half-Heusler ZrPtSn, uniaxial [001] strain of +3% by BEEF-vdW → calculated minimum direct band gap 1.421 eV
B₄AlPSb₄ in R3m by PET-MAD-S 1.6 (machine-learned potential) → elastic constant C44 46.74 GPa, ν (Hill average) 0.251, empirically estimated Vickers hardness 8.230 GPa, aggregate compressional wave velocity VP 5.572 km/s, speed of sound (shear waves, polycrystal) 3.214 km/s, elastic-constant Debye temperature TD 401.6 K
KLi₂F₃ in Immm, +1.6% (010) biaxial strain, out-of-plane dimension fixed by G0W0+BSE → lowest direct exciton binding energy 1.766 eV, E_opt (first bright exciton) 9.889 eV, BSE refractive index at 589 nm 1.406
InAl₃Ga₃P₄Sb₃ in Cm by HSE06 → cell length a 13.69 Å, cell parameter along the b axis 4.099 Å, c-axis lattice parameter 12.27 Å, volumetric mass density 4.331 g/cm^3, average nearest-neighbor distance 2.445 Å, interaxial angle β in the conventional cell 95.47 degrees